| formula | space group | theory | result |
|---|---|---|---|
| SbScSrTe | #123 | HSE06 with spin-orbit coupling | HSE06+SOC band gap 0.00 eV; signed inversion gap at the HSE06 level (positive if normal, negative if inverted) -0.12 eV; topological gap (HSE06) 0.00 eV |
| BaGe2I4 | #164 | HSE06 with spin-orbit coupling | HSE06+SOC band gap 0.33 eV; topological gap (HSE06) 0.33 eV |
| ordered TaSe0.5S2.5 | #11 | HSE06 with spin-orbit coupling | HSE06+SOC band gap 0.00 eV; signed inversion gap at the HSE06 level (positive if normal, negative if inverted) 0.00 eV; topological gap (HSE06) 0.00 eV |
| PbS | P63/mmc | HSE06 with spin-orbit coupling | HSE06+SOC band gap 0.04 eV; signed inversion gap at the HSE06 level (positive if normal, negative if inverted) -0.04 eV; topological gap (HSE06) 0.04 eV |